{"formula": "MnSe", "sg": "R-3m, rhombohedral", "case": "neutral Mn vacancy defect (7-fold site), periodic cell with 24 atoms", "xc": "r2SCAN", "remark": "not the ground state", "spin polarisation near the Fermi level [%]": 34.99, "net spin moment of the cell [μB]": 50.99, "largest spin moment on one atom [μB]": 4.289}
{"formula": "RbK4CuSb2", "sg": "R-3m, rhombohedral", "case": "(10-10) slab, film 8.5 angstroms in thickness", "xc": "LDA", "work function [eV]": 1.6}
{"formula": "Fe2Co5Si", "sg": "Pbam, orthorhombic", "xc": "PET-OMat-S (machine-learned potential)", "formation energy [eV per atom]": -0.2}
{"formula": "Co3AgCu3", "sg": "P63mc, hexagonal", "case": "Mn replacing Cu (site 1 of 3), 5.56% Mn-doped", "xc": "PBEsol", "lattice constant a [Å]": 2.555, "lattice constant c [Å]": 29.33, "mean distance from the doped site to its 12 nearest neighbours [Å]": 2.545, "change in volume per atom [%]": 0.336}
{"formula": "CaZnSn", "sg": "F-43m", "xc": "PBEsol", "lowest optical phonon at the zone centre (negative if imaginary) [cm⁻¹]": 154.2}
{"formula": "WAs2", "sg": "C2/m", "case": "Sb substituting for As (8-fold site), 1 in 24", "xc": "vdW-DF-cx", "remark": "doubtful: it includes the strain energy of another functional's geometry", "substitution energy [eV]": 0.7}
{"formula": "TaSi6C7", "sg": "R3m, rhombohedral", "xc": "r2SCAN", "lattice constant a [Å]": 3.116, "lattice constant c [Å]": 54.40}
{"formula": "ordered Mg0.2Cd0.2Zn0.6Te", "sg": "R3m, rhombohedral", "xc": "PBEsol", "elastic Debye temperature [K]": 196.2}